First-principles data

GGA-PBEsol run on F₆FeLiRb₂ (space group P3̄m1) (remark: doubtful: it includes the strain energy of another functional's geometry) finished: formation energy per atom = -2.73 eV/atom
GGA-PBEsol run on Al₂CuRu (space group P4/mmm) (remark: doubtful: it includes the strain energy of another functional's geometry) finished: formation energy per atom = -0.50 eV/atom
SevenNet-l3i5 (machine-learned potential) run on Cd₂O₄Pb (space group I4/mmm) finished: formation energy per atom = -0.63 eV/atom
LDA run on ordered Mg₀.₅Zn₀.₅O (space group Cmmm) finished: formation energy per atom = -2.15 eV/atom